formula  symmetry  case  method  remark  result
Ti-for-Ni substitution at the Σ7 (321)[$\bar{1}$11] STGB of CsCl-type NiAl  -  1 solute atom per 0.92 nm²  RPBE  not checked against measurements  impurity segregation energy at the most favourable site with respect to a substitutional lattice site in bulk NiAl (negative = exothermic) -1.01 eV
initially bare cubic TaN(100), then modified (added F: 5.2 per nm²)  -  recoil ejection of F from the surface, T = 0 K, cell area A = 0.77 nm², outward recoil ⊥ surface, outermost F bound to 1 surface Ta  r2SCAN molecular dynamics  not checked against measurements; the fragment may still share charge with the slab where its flight was stopped; r2SCAN probably overstates the slab's magnetism; from the kinematics of one elastic head-on hit from behind, so not a sputtering threshold  lowest helium-ion bombardment energy capable of producing the threshold recoil 10.4 eV; lowest neon-ion bombardment energy capable of producing the threshold recoil 6.01 eV; lowest argon-ion bombardment energy capable of producing the threshold recoil 6.87 eV; lowest krypton-ion bombardment energy capable of producing the threshold recoil 9.96 eV; lowest xenon-ion bombardment energy capable of producing the threshold recoil 13.6 eV; minimum electron kinetic energy needed to reach the recoil threshold 49.6 keV
HfZrO4  Pc  Al on Hf's site next to N on O's site, polar orthorhombic phase, Hf and Zr in alternate (001) planes, charge +3, spin 1/2, on the O site with 2 Hf and 1 Zr at a mean 2.11 Å, about C1 symmetry, nucleus: O with 1 N at 1.32 Å, 1 Hf at 2.16 Å and 1 Zr at 2.54 Å, 1.32 Å from the atom with the most spin  DFT-HSE06  -  ¹⁷O A$_{iso}$ -23.8 MHz; anisotropic ¹⁷O hyperfine coupling constant b (A∥ = a + 2b) -41.1 MHz; nuclear quadrupole coupling constant of ¹⁷O -11.6 MHz; EFG asymmetry (V$_{xx}$ − V$_{yy}$)/V$_{zz}$ 0.32; local spin population from Voronoi analysis 0.225 electrons; s-orbital spin population in the atom's PAW sphere 0.004 electrons
vacant O site near the boundary between non-crystalline La$_{2}$O$_{3}$ and non-crystalline SiO$_{2}$  -  3.3 Å from interface 2 in a-SiO$_{2}$, coordinated by 2 Si  TASK  one site in one model; a nearby site is lower; a lower state of another sort isn't counted; the same calculation in HSE06 missed its lab check  ε(+2/0) − E$_{VBM}$, a-La$_{2}$O$_{3}$ 0.56 eV
Rh_Al defect in the topmost plane of the Al-terminated (110) surface of Al$_{3}$Ti  -  -  rev-vdW-DF2  this method missed its lab check on pure metals  substitution energy of Rh for Al relative to bulk Rh and bulk Al -0.11 eV; seg. energy (ref. like site at depth 5.4 Å, negative favors this site) 0.15 eV
SiH3CH3 adsorbed on Si-terminated IrSi(011) (axes b < a < c) precovered with 2.5 CH2CHCH2 per nm²  -  lateral cell area: 1.57 nm²  optB88-vdW//rev-vdW-DF2  the same calculation in rev-vdW-DF2 missed its lab check on clean surfaces  adsorption energy, with more negative values meaning stronger binding -0.40 eV
Mo  Im-3m  Al-H pair (Al on Mo's site and interstitial H), 108-site supercell  DFT-r2SCAN  -  Al–H separation in the most stable configuration found 2.83 Å
polar o-Hf$_{0.5}$Zr$_{0.5}$O$_{2}$ co-doped on the cation sublattice with Si (3.12%) and Ce (3.12%)  -  zero external stress, single Hf$_{15}$Zr$_{15}$SiCeO$_{64}$ SQS cell, concerted ferroelectric switching by O migration across the cation layers via Pbcm  DFT (LDA)  not checked against measurements  ΔE$_{sw}$ (switching barrier) 153.4 meV per formula unit; end-point energy difference of the switching path (final minus initial) at fixed dopant arrangement 5.2 meV per formula unit; half of the polarisation reversal 2P_s along the c-axis 71.8 μC/cm²